DFT results

| Crystal | Space group | Case | Method | Remark | Result |
|---|---|---|---|---|---|
| B₂Al₁₀AsP₇Sb₄ | Cm, #8 | - | r2SCAN meta-GGA | - | volume 22 Å^3/atom |
| ordered Hf₀.₇₅Zr₀.₂₅PdGe | Pm, #6 | biaxially strained by +1% in the (001) plane | GGA-PBEsol | - | computed electronic band gap 0.0 eV |
| W₂B | I4/mcm, #140 | -1.5% axial strain in the [001] direction | MS-PBEl | - | electronic DOS in a window of about ±0.2 eV centered on the Fermi energy 0.578 states/eV per atom |
| GaFe | Pm-3m | - | LDA+SOC | - | magnetization M 0.3 Bohr magnetons per atom |
| ordered Ga₀.₇₅Al₀.₂₅P₀.₆₂₅Sb₀.₃₇₅ | R3m, #160 | biaxially strained by +0.8% in the (112̄0) plane | r2SCAN meta-GGA | - | lattice parameter along the a axis 4.062 Å; c-axis length 80.23 Å; crystallographic density Dx 4.340 g/cm3; nearest-neighbor distance averaged over all atoms 2.424 Å; shortest P–neighbor distance in the first coordination shell 2.361 Å; longest P–neighbour distance in the first coordination sphere 2.462 Å |
| V₂NiRh | Cmcm, #63 | +1% axial strain in the [100] direction | r2SCAN meta-GGA | - | volume 13 Å^3/atom |
| Hf₃Zr₂WN₆ | P3m1, #156 | - | PET-OMAD-S (machine-learned potential) | - | C44 135.2 GPa; νH 0.267; longitudinal sound velocity vl (polycrystalline) 6.054 km/s; speed of sound (shear waves, polycrystal) 3.412 km/s; θD^el 505.0 K |
| ordered Hf₀.₅Zr₀.₅O₂ | P4̄m2, #115 | biaxially strained by -1.2% in the (001) plane | GW (G0W0 from PBE) | - | computed electronic band gap 6.0 eV |
| N | Immm, #71 | - | rev-vdW-DF2 | doubtful | harmonic average of the effective mass of holes over crystal directions 6.128 mₑ |
| Mn₆FeInO₂ | Fm3̄m, #225 | - | revTPSS | - | magnetization M 2.3 Bohr magnetons per atom |
| HfSnPt₂S₈ | C2/c, #15 | - | PET-OMAD-S+D3(BJ) (machine-learned potential) | - | polycrystalline shear modulus in the Voigt-Reuss-Hill approximation 28.54 GPa; VRH Young's modulus 71.34 GPa; highest Gamma-point phonon wavenumber of the calculated cell 344.0 cm-1; relative energy vs. the C2/m ordering with 67% heteroatomic pairs -7.192 meV/atom; νH 0.250; longitudinal sound velocity vl (polycrystalline) 3.582 km/s |
| Y₄SeTe₂ | R3̄m, #166 | - | MACE-MPA-0 (machine-learned potential) | - | compression modulus 53 GPa |